Formula	Symmetry	Case	Functional	Remark	Triple donor level (+3/+2) above Ev [eV]	Acceptor level (0/-1) above Ev [eV]
cubic STO	Pm-3m, #221	N_i center	G₀W₀@r²SCAN + r²SCAN relaxation energies	a lower state may be missing; the host's gap is unsure; not converged with the cell's size; not checked against measurements	0.85	2.16